First-principles data

Na2ZnHfO4 (space group C2/m, No. 12); PBE0; calculated Eg^dir 5.801 eV
CdMn3Se4 (space group P3m1, No. 156), +2.4% (0001) biaxial strain; PBE0; calculated band gap 2.3 eV